Calculated properties

Task: estimate the revTPSS result for monoclinic ordered Ba$_{0.5}$Sr$_{0.5}$Sn$_{0.75}$Si$_{1.25}$ [Cm, monoclinic] (-3% (001) biaxial strain).
Answer: DOS near E$_{F}$ (about ±0.4 eV) 0.231 states/eV per atom